According to r2SCAN meta-GGA, Si5Ge3 (P-43m) (-2.25% uniaxial strain along [110]) (remark: without LO-TO splitting) has a highest phonon wavenumber at q = 0 (without LO–TO splitting) of 485 cm^-1.

At the r2SCAN meta-GGA level, BaSn₂PAs (P4mm) (under an applied pressure of 1.5 GPa) shows a lattice parameter along the a axis of 5.099 Å, a lattice constant c of 6.300 Å, a density of 4.873 g/cm^3, a mean NN distance of 2.759 Å, a shortest Ba nearest-neighbour distance of 3.036 Å and a longest Ba–X distance (X = first-shell neighbor) of 3.264 Å.

At the GGA-PBEsol level, LaYAl₂O₆ (I4̄2m) (+2.4% biaxial strain parallel to (001), zero out-of-plane strain) shows a mean NN distance of 2.015 Å, a shortest Y nearest-neighbour distance of 2.344 Å and a longest Y–X distance (X = first-shell neighbor) of 2.692 Å.

At the EAM (force field) level, ordered W₀.₂₅Mo₀.₇₅ (P2/m) shows a Voigt–Reuss–Hill shear modulus of 132.5 GPa, a polycrystalline Young's modulus (Hill) of 344.9 GPa, a VRH Poisson's ratio of 0.301, a polycrystalline P-wave velocity of 6.118 km s⁻¹, a speed of sound (shear waves, polycrystal) of 3.265 km s⁻¹ and a θD from the mean sound velocity of 433.2 K.